Simulation summary

Crystal, Symmetry, System, Functional, Remark, Result
a-ZrO2-coated a-Al2O3, -, O atom (bonded to 3 Zr at 2.11 to 2.23 Å; 4.4 Å from the defect's centre; 3.6 Å into the amorphous ZrO2 from the other interface) at an O vacancy (charge 0; 4.1 Å into the amorphous ZrO2 from the interface) in a stack, r²SCAN ΔSCF on HSE06 geometries, atoms' shifts narrowly missed their lab check; one small model of the interface; includes a wider rearrangement of the stack, XPS binding-energy shift of O 1s from the same atom's defect-free value 0.10 eV
amorphous 10:1:1 indium-gallium-zinc oxide, -, O atom (of those within 4 Å) whose 1s level changes most at an O vacancy (charge 0), LAK ΔSCF on r²SCAN geometries, not checked against measurements; a learned potential made the glass; some sites may ionize in a larger cell; some sites aren't minima in HSE06; some sites include a lasting rearrangement of the glass, "mean shift in O 1s core-electron binding energy (ΔCEBE) across 26 sites, measured from the oxygen average in the defect-free film 0.03 eV; lowest O 1s core-level shift among 26 sites, relative to the mean O 1s binding energy of the defect-free film -0.61 eV; E_b(O 1s, highest of 26 sites) − E_b(O 1s, defect-free film mean) 0.63 eV; 1σ of the O 1s CLS (N = 26 sites) 0.37 eV; relative O 1s binding energy (O mean in the defect-free film set to zero), mean across the 4 sites with 2 In + 1 Ga coordination 0.17 eV; O 1s ⟨ΔE_b⟩ over the 6 sites with bonds to 3 In (zero at the mean O binding energy of the film without defects) -0.21 eV"
a-Al2O3-coated a-InGaZn4O7, -, O atom (bonded to 1 W at 1.81 Å and 1 Zn at 1.98 Å with an angle of 145°; bonded to the added W; 1.4 Å into the amorphous InGaZn4O7 from the interface) at W on Zn's site with added H (charge +5; 1.9 Å into the amorphous InGaZn4O7 from the interface) in a stack, r²SCAN ΔSCF on HSE06 geometries, atoms' shifts narrowly missed their lab check; one small model of the interface; includes a wider rearrangement of the stack; an unsure alignment, O 1s chemical shift from the average binding energy in the bulk-like region of the amorphous InGaZn4O7 in the absence of the defect 1.18 eV
amorphous 1:3:6 indium-gallium-zinc oxide, -, "O atom (of a hydroxyl; neighbours Ga at 2.00 Å (which has 5 O), Zn at 2.10 Å (4 O), Zn at 2.15 Å (3 O); H at 0.987 Å; 0.99 Å from the defect) at interstitial H (charge -1; as a hydroxyl; nearest metals Zn at 2.6 Å, Zn at 2.6 Å, Zn at 2.6 Å, Ga at 2.6 Å and Zn at 2.8 Å)", r²SCAN ΔSCF, "a learned potential made the glass; it may ionize in a larger cell; metals trap two of the electrons, and in HSE06 such forms are almost never as stable as charge +1; includes a lasting rearrangement of the glass; without the cell's charged background, about 0.2 eV higher per unit of positive charge", O 1s BE shift vs. mean O BE of the defect-free film 0.81 eV
monoclinic HfO2, P21/c, "Si on Hf's site next to Sr on Hf's site, charge -2, atom: O with 1 Si at 1.66 Å, 1 Hf at 2.08 Å and 1 Sr at 2.41 Å, 1.7 Å from the defect", PBEsol ΔSCF on r²SCAN geometries, such values missed their lab check, O 1s XPS chemical shift vs. the equivalent site in the defect-free crystal 0.10 eV; O 1s BE shift referenced to the mean over O sites in the pristine host -0.14 eV
a-GaZnO (Ga:Zn = 5:1), -, "O atom (neighbours Ga at 1.83 Å (which has 4 O), Zn at 1.91 Å (3 O), Ga at 1.99 Å (5 O); 2.87 Å from the defect) at an O vacancy holding one H (charge +1; as H on metal; the missing O was bonded to 2 Ga and 1 Zn; nearest metals Ga at 2.0 Å, Ga at 2.0 Å, Zn at 2.6 Å, Ga at 3.1 Å and Ga at 3.3 Å)", r²SCAN ΔSCF, "not checked against measurements; a learned potential made the glass; without the cell's charged background, about 0.2 eV higher per unit of positive charge", O 1s BE shift vs. mean O BE of the defect-free film 0.23 eV
amorphous SiO2 terminated with 2.1 OSiMe3 and 2.1 OH per nm², -, "O atom (in O3; bonded to O, and to Si of the surface) of reacted O3 (turned into CH3O3 (with CH3 from the slab, on Si)), adsorbate coverage of 0.69 per nm²", HSE06 ΔSCF on r²SCAN+rVV10 geometries, "not checked against measurements; one small patch, and a learned potential made the glass; the surface is metastable, as it has a lower form; other products may be lower", O 1s core-level shift with respect to O bound to another O in gaseous O3 -4.13 eV
bare Mo(110), -, "O atom (in C5H13O2Si; bonded to C and Si, and to 2 Mo of the surface) of reacted Si(nPr)(OMe)3 (split into C5H13O2Si (on Mo) and CH3O (on Mo)), coverage 0.65 per nm²", r²SCAN ΔSCF on r²SCAN+rVV10 geometries, not checked against measurements; other products may be lower, "core-level O 1s binding-energy shift (relative to O bonded to C and Si in gaseous Si(nPr)(OMe)3, after adding the adsorbate-free surface's work function) -0.31 eV"
HfO2-on-SiO2 dielectric stack on the (001) surface of silicon, -, O atom (bonded to 4 Hf at 2.10 to 2.50 Å; 5.2 Å from the defect's centre; 3.1 Å into the amorphous HfO2 from the SiO2/HfO2 interface nearest the channel's upper face) at an O vacancy (charge 0; 4.5 Å into the amorphous HfO2 from the SiO2/HfO2 interface nearest the channel's upper face) in a stack, HSE06 ΔSCF, atoms' shifts narrowly missed their lab check; one small model of the interface, XPS binding-energy shift of O 1s from the same atom's defect-free value 0.04 eV
a-InGaO (In:Ga = 1:5), -, "O atom (neighbours Ga at 1.83 Å (which has 5 O), Ga at 2.00 Å (5 O), In at 2.08 Å (6 O); 2.41 Å from the defect) at interstitial H (charge -1; as H on metal; nearest metals Ga at 1.5 Å, Ga at 2.7 Å, Ga at 2.8 Å, Ga at 2.9 Å and Ga at 3.1 Å)", r²SCAN ΔSCF, "not checked against measurements; a learned potential made the glass; usually not the lowest form at this charge; without the cell's charged background, about 0.2 eV higher per unit of positive charge", O 1s BE shift vs. mean O BE of the defect-free film -0.15 eV
amorphous InGaZnO4, -, "O atom (neighbours Ga at 1.91 Å (which has 3 O), Zn at 1.97 Å (4 O), In at 2.20 Å (6 O), Zn at 2.24 Å (5 O); 2.88 Å from the defect) at an O vacancy holding one H (charge -1; as H on metal; the missing O was bonded to 1 In, 1 Ga and 1 Zn; nearest metals Zn at 1.7 Å, In at 1.9 Å, Ga at 2.3 Å, Ga at 2.6 Å and Ga at 3.1 Å)", LAK ΔSCF on r²SCAN geometries, "not checked against measurements; a learned potential made the glass; it may ionize in a larger cell; metals trap two of the electrons, and in HSE06 such forms are almost never as stable as charge +1; without the cell's charged background, about 0.2 eV higher per unit of positive charge", O 1s BE shift vs. mean O BE of the defect-free film -0.09 eV
a-HfO2 between two TiN(001) contacts, -, O atom (bonded to 3 Hf at 2.04 to 2.28 Å; 3.4 Å from the defect's centre; 5.2 Å into the amorphous HfO2 from the electrode's outer plane) at N on O's site (2.4 Å into the amorphous HfO2 from the electrode's outer plane) in a stack, r²SCAN ΔSCF, "atoms' shifts narrowly missed their lab check; one small model of the interface; the stack has a lower, rebuilt form; includes a wider rearrangement of the stack; the shift's zero is unsure by a few tenths of an eV", O 1s CLS vs. the mean BE 3–5.5 Å from the metal in defect-free a-HfO2 -0.12 eV
a-Al2O3-coated a-In3GaZn2O8, -, "O atom (bonded to 1 Ga at 1.91 Å, 1 Zn at 1.94 Å and 1 In at 2.24 Å; 3.0 Å from the defect's centre; 2.6 Å into the amorphous In3GaZn2O8 from the interface) at an O vacancy with added N (charge +1; 0.1 Å into the amorphous In3GaZn2O8 from the interface) in a stack", HSE06 ΔSCF, atoms' shifts narrowly missed their lab check; one small model of the interface, O 1s chemical shift from the average binding energy in the bulk-like region of the amorphous In3GaZn2O8 in the absence of the defect 0.32 eV
Hf0.5Zr0.5O2-on-SiO2 dielectric stack on the (001) surface of silicon, -, "O atom (bonded to 1 Si at 1.65 Å, 1 Hf at 2.12 Å and 1 Zr at 2.43 Å; 4.7 Å from the defect's centre; 0.8 Å into the amorphous SiO2 from the SiO2/Hf0.5Zr0.5O2 interface nearest the channel's lower face) at interstitial H (charge +1; 1.2 Å into the amorphous SiO2 from the SiO2/Hf0.5Zr0.5O2 interface nearest the channel's lower face) in a stack", r²SCAN ΔSCF on HSE06 geometries, atoms' shifts narrowly missed their lab check; one small model of the interface; a final state kept from drawing electrons into an empty level, O 1s CLS vs. the average BE in the interior of the defect-free a-SiO2 layer atop the channel -0.41 eV
amorphous 1:1:2 indium-gallium-zinc oxide, -, "O atom (of a hydroxyl; neighbours Zn at 1.96 Å (which has 4 O), Zn at 2.00 Å (5 O), In at 2.29 Å (6 O); H at 1.020 Å; 1.02 Å from the defect) at interstitial H (charge +1; as a hydroxyl; nearest metals Zn at 2.4 Å, Zn at 2.4 Å, Zn at 2.5 Å, In at 2.7 Å and Zn at 2.8 Å)", r²SCAN ΔSCF, "a learned potential made the glass; includes a lasting rearrangement of the glass; without the cell's charged background, about 0.2 eV higher per unit of positive charge", O 1s BE shift vs. mean O BE of the defect-free film 0.78 eV
amorphous Ga-Zn oxide (Ga:Zn = 1:1), -, "O atom (neighbours Ga at 1.84 Å (which has 4 O), Zn at 1.92 Å (3 O), Zn at 1.93 Å (4 O); 2.82 Å from the defect) at an O vacancy holding one H (charge -1; as H on metal; the missing O was bonded to 1 Ga and 3 Zn; nearest metals Zn at 1.7 Å, Zn at 1.9 Å, Ga at 2.2 Å, Zn at 2.6 Å and Ga at 3.2 Å)", HSE06 ΔSCF on r²SCAN geometries, "not checked against measurements; a learned potential made the glass; metals trap two of the electrons; without the cell's charged background, about 0.2 eV higher per unit of positive charge", O 1s BE shift vs. mean O BE of the defect-free film -0.49 eV
a-InGaO (In:Ga = 3:1), -, "O atom (of a hydroxyl; neighbours In at 2.18 Å (which has 6 O), In at 2.20 Å (5 O), In at 2.33 Å (6 O); H at 0.971 Å; 0.97 Å from the defect) at interstitial H (charge +1; as a hydroxyl; nearest metals In at 2.7 Å, In at 2.7 Å, In at 2.8 Å, Ga at 3.1 Å and In at 3.5 Å)", r²SCAN ΔSCF, "a learned potential made the glass; without the cell's charged background, about 0.2 eV higher per unit of positive charge", O 1s BE shift vs. mean O BE of the defect-free film 2.06 eV
amorphous 2:3:1 indium-gallium-zinc oxide, -, "O atom (neighbours Ga at 1.98 Å (which has 4 O), In at 2.16 Å (6 O), In at 2.33 Å (5 O), In at 2.56 Å (6 O); 2.78 Å from the defect) at interstitial H (charge -1; as H on metal; nearest metals Ga at 1.7 Å, In at 2.2 Å, Ga at 2.8 Å, Zn at 2.9 Å and In at 3.0 Å)", HSE06 ΔSCF on r²SCAN geometries, "not checked against measurements; a learned potential made the glass; usually not the lowest form at this charge; includes a lasting rearrangement of the glass; without the cell's charged background, about 0.2 eV higher per unit of positive charge", O 1s BE shift vs. mean O BE of the defect-free film -0.37 eV
"uncovered, distorted (100) face of TaN in its cubic phase", -, "O atom (in OS; bonded to S, and to Ta of the surface) of reacted SOCl2 (split into OS (on Ta) and 2 × Cl (on Ta)), adsorbate coverage of 0.65 per nm²", PBEsol ΔSCF on r²SCAN+rVV10 geometries, "not checked against measurements; the thin slab distorts; the surface is metastable, as it has a lower form; the slab is probably too thin, so it may be 0.4 eV off; other products may be lower", "O 1s BE shift (after adding the work function of the surface without adsorbates, reference: O attached to S in SOCl2 vapor) -4.80 eV"
amorphous 5:1:6 indium-gallium-zinc oxide, -, "O atom (of a hydroxyl; neighbours Zn at 2.01 Å (which has 4 O), In at 2.21 Å (6 O), In at 2.22 Å (6 O); H at 0.984 Å; 0.98 Å from the defect) at interstitial H (charge +1; as a hydroxyl; nearest metals Zn at 2.4 Å, Ga at 2.5 Å, In at 2.7 Å, In at 2.7 Å and In at 3.0 Å)", HSE06 ΔSCF on r²SCAN geometries, "a learned potential made the glass; includes a lasting rearrangement of the glass; without the cell's charged background, about 0.2 eV higher per unit of positive charge", O 1s BE shift vs. mean O BE of the defect-free film 1.86 eV
amorphous HfO2 on amorphous In2O3, -, O atom (bonded to 3 In at 2.08 to 2.19 Å; 3.0 Å from the defect's centre; 3.1 Å into the amorphous In2O3 from the interface) at an In vacancy with added 3 H (charge +2; 3.5 Å into the amorphous In2O3 from the interface) in a stack, PBEsol ΔSCF on HSE06 geometries, atoms' shifts narrowly missed their lab check; one small model of the interface; includes a wider rearrangement of the stack, "O 1s chemical shift from the average binding energy in the bulk-like region of the amorphous In2O3 in the absence of the defect -0.50 eV; oxygen 1s chemical shift excluding final-state screening, referred to the average photoemission line inside the amorphous In2O3 film without the defect -0.43 eV; O 1s binding energy shift arising from final-state effects, relative to the average line inside the amorphous In2O3 in the absence of the defect -0.07 eV"
a-GaZnO (Ga:Zn = 1:2), -, "O atom (neighbours Zn at 1.82 Å (which has 3 O), Ga at 1.87 Å (4 O), Zn at 1.97 Å (4 O); 3.85 Å from the defect) at an O vacancy with one H 2.1 Å away (charge +1; as H on metal; the missing O was bonded to 3 Ga; the metals nearest to the vacant site are Ga at 1.9 Å, Ga at 2.2 Å, Ga at 2.4 Å, Zn at 2.6 Å and Zn at 2.7 Å)", HSE06 ΔSCF on r²SCAN geometries, "not checked against measurements; a learned potential made the glass; without the cell's charged background, about 0.2 eV higher per unit of positive charge", O 1s BE shift vs. mean O BE of the defect-free film 0.39 eV
amorphous SiO2 between Mo(110) electrodes with 1.8 more O per nm², -, O atom (bonded to 1 Si at 1.57 Å and 1 Mg at 1.84 Å with an angle of 123°; bonded to the added Mg; 4.6 Å into the amorphous SiO2 from the electrode's outer plane) at Mg on Si's site (3.2 Å into the amorphous SiO2 from the electrode's outer plane) in a stack, LAK ΔSCF on r²SCAN geometries, "atoms' shifts narrowly missed their lab check; one small model of the interface; the stack has a lower, rebuilt form; includes a wider rearrangement of the stack", XPS binding-energy shift of O 1s from the same atom's defect-free value -1.50 eV
amorphous In-Zn oxide (In:Zn = 1:5), -, "O atom (neighbours Zn at 1.95 Å (which has 4 O), Zn at 2.02 Å (4 O), Zn at 2.03 Å (4 O), Zn at 2.34 Å (3 O); 2.5 Å from the defect) at an O vacancy holding one H (charge -1; as H on metal; the missing O was bonded to 1 In and 3 Zn; nearest metals Zn at 1.7 Å, Zn at 1.9 Å, In at 2.1 Å, Zn at 2.6 Å and Zn at 2.9 Å)", r²SCAN ΔSCF, "not checked against measurements; a learned potential made the glass; it may ionize in a larger cell; metals trap two of the electrons, and in HSE06 such forms are almost never as stable as charge +1; without the cell's charged background, about 0.2 eV higher per unit of positive charge", O 1s BE shift vs. mean O BE of the defect-free film -0.56 eV
hexagonal La2O3, P-3m1, "N on the O site next to F on the O site, charge 0, on the O site with 6 La at 2.73 Å and the O site with 4 La at 2.37 to 2.45 Å, atom: O with 4 La at 2.31 to 2.46 Å, 4.9 Å from the defect", PBEsol ΔSCF on r²SCAN geometries, such values missed their lab check, O 1s XPS chemical shift vs. the equivalent site in the defect-free crystal 0.11 eV; O 1s BE shift referenced to the mean over O sites in the pristine host 0.24 eV
amorphous 3:1:1 indium-gallium-zinc oxide, -, "O atom (neighbours Zn at 2.05 Å (which has 4 O), Zn at 2.08 Å (4 O), In at 2.10 Å (5 O), In at 2.16 Å (4 O); 2.46 Å from the defect) at an O vacancy (charge +2; the missing O was bonded to 3 In and 1 Zn; nearest metals In at 2.5 Å, In at 2.6 Å, Zn at 2.7 Å, In at 2.9 Å and In at 3.4 Å)", HSE06 ΔSCF on r²SCAN geometries, "not checked against measurements; a learned potential made the glass; without the cell's charged background, about 0.2 eV higher per unit of positive charge", O 1s BE shift vs. mean O BE of the defect-free film 0.80 eV
zircon-type HfSiO4, -, "P on the Si site, charge -1, atom: O with 1 P at 1.57 Å and 2 Hf at 2.20 to 2.24 Å, 1.6 Å from the defect", PBEsol ΔSCF on r²SCAN geometries, such values missed their lab check, O 1s core-electron binding energy shift (ΔCEBE) relative to the pristine lattice 0.21 eV
corundum (Al2O3), -, "Y on the Al site next to Ca on the Al site, charge -1, atom: O with 2 Al at 1.79 to 1.90 Å, 1 Y at 2.04 Å and 1 Ca at 2.23 Å, 2.0 Å from the defect", HSE06 ΔSCF on r²SCAN geometries, such values missed their lab check, O 1s core-electron binding energy shift (ΔCEBE) relative to the pristine lattice -1.43 eV
"Si(100)-(2×1), with one OH and one H on each dimer, and every OH on the same side of the row", -, "O atom (in CH2O; bonded to C, and to Si of the surface) of reacted HCHO (inserted into a surface Si-Si bond), coverage 0.85 per nm²", HSE06 ΔSCF on r²SCAN+rVV10 geometries, "not checked against measurements; the surface is metastable, as it has a lower form; other products may be lower", O 1s XPS chemical shift referenced to the O atom bonded to C in the free HCHO molecule -3.20 eV
rutile GeO2, -, "Pt on the Ge site, charge 0, atom: O with 2 Ge at 1.86 to 1.89 Å and 1 Pt at 1.98 Å, 2.0 Å from the defect", HSE06 ΔSCF on r²SCAN geometries, such values missed their lab check, O 1s core-electron binding energy shift (ΔCEBE) relative to the pristine lattice 0.03 eV
bare Cu(111), -, "O atom (bonded to C and Ge) of intact adsorbed Ge(OMe)4, coverage 1.14 per nm²", PBEsol ΔSCF on r²SCAN+rVV10 geometries, "not checked against measurements; at best metastable, as a reacted form is lower; the hole is probably overscreened in this small cell", "core-level O 1s binding-energy shift (relative to O bonded to C and Ge in gaseous Ge(OMe)4, after adding the adsorbate-free surface's work function) -1.86 eV"
amorphous 1:3:2 indium-gallium-zinc oxide, -, "O atom (neighbours Ga at 1.84 Å (which has 4 O), Ga at 1.88 Å (4 O), Ga at 1.98 Å (5 O), In at 2.53 Å (6 O); 2.4 Å from the defect) at an O vacancy (charge +2; the missing O was bonded to 1 In, 2 Ga and 1 Zn; nearest metals In at 2.1 Å, Zn at 2.3 Å, Ga at 2.4 Å, Ga at 2.4 Å and In at 2.8 Å)", LAK ΔSCF on r²SCAN geometries, "not checked against measurements; a learned potential made the glass; without the cell's charged background, about 0.2 eV higher per unit of positive charge", O 1s BE shift vs. mean O BE of the defect-free film 0.79 eV